Crystal & System & Method & Net spin on all the Au atoms [electrons] & Net spin on all the Ga atoms [electrons] & Net spin on all the O atoms [electrons] \\
\hline
monoclinic Ga$_{2}$O$_{3}$ & Au$_{\mathrm{Ga}}$ center, charge -1, spin 1/2, on the Ga site with 6 O at a mean 2.00 Å, about C1 symmetry & PBEsol on HSE06 geometries & 0.52 & 0.02 & 0.47 \\